{"formula": "ordered GaSe₀.₅S₀.₅", "sg": "P6₃mc, No. 186", "case": "-1.5% biaxial strain in the (0001) plane", "xc": "PBEsol+D3(BJ)", "atomic volume [Å^3/atom]": 21}